Calculated properties

With r2SCAN+U, we obtain for K2CuPd3F12 in C2/m a total magnetic moment per atom of 0.00 Bohr magnetons per atom. Calculations on Ba4Bi3F17 in P1 with DFT (r2SCAN) yield an E$_{hull}$ of 0.0 meV per atom, a cohesive energy of the solid of 4.69 eV atom⁻¹, a theoretical density of 6.58 g/cm^3 and a formation energy with SOC of -3.369 eV atom⁻¹. Calculations on Lu5Sn3 in P63/mcm with DFT (r2SCAN) yield an average QTAIM charge of Lu of 1.27 e and an average QTAIM charge of Sn of -2.12 e. With DFT (r2SCAN), we obtain for ZrV4W in F-43m an unscreened Drude plasma energy of 3.02 eV, a first (lowest) plasmon energy of 11.21 eV, a percentage of solar radiation absorbed by an opaque slab of 37 %, a daylight transmittance of a 10 nm film of 11 % and a mean imaginary part of the interband dielectric function from 800 to 2500 nm of 46. Calculations on Sc4CuC2Sb in P-6m2 with DFT (r2SCAN) yield a calculated SOC-corrected band gap of 0.00 eV. With r2SCAN+rVV10, we obtain for C$_5$H$_6$N$_3$NaO$_7$ in P2$_1$/m a pressure coefficient of the band gap dE_g/dP of -27.6 meV/GPa, a calculated change in band gap per unit volumetric strain of 0.44 eV, a calculated volume deformation potential of the minimum direct band gap of 0.51 eV and a bulk modulus under hydrostatic loading of 16.1 GPa. Calculations on NaTlSr2Br6 in R3 with r2SCAN+rVV10 yield a formation energy per atom of -1.95 eV atom⁻¹. Calculations on ScCoSr$_2$O$_6$ in C2/m with r2SCAN+U yield an interband part of Im ε(ω) at a photon energy of 3 eV of 3.2 and an interband part of Im ε(ω) at a photon energy of 5 eV of 2.8. Calculations on NiNa$_2$O$_2$ in Cmc2$_1$ with r2SCAN+U yield a bulk modulus K of 82 GPa. Calculations on NaAg5Br8 in I-4 with r2SCAN+rVV10 yield an unscreened plasma frequency of 1.68 eV, a root-mean-square Fermi velocity of 1.94 ×10⁵ m/s, a ρ$_{0λ}$ product of 36.3 ×10⁻¹⁶ Ω m², a minimum plasma frequency of 1.18 eV, a maximum plasma frequency of 1.88 eV and a best-axis ρλ of 28.5 ×10⁻¹⁶ Ω m². Calculations on Zn$_6$Y$_5$Sr in Cmmm with DFT (r2SCAN) yield a reflectance at 450 nm of 49 %, a reflectance at 550 nm of 49 %, a reflectance at 633 nm of 51 % and a reflectance at 650 nm of 51 %. Calculations on Pd2O3 in Cmmm with DFT (r2SCAN) yield a shear modulus of 48.1 GPa, an E of 133 GPa, a ν of 0.39, a theoretical density of 7.62 g/cm^3, a bulk modulus under hydrostatic loading of 194 GPa and an A$_U$ of 2.3.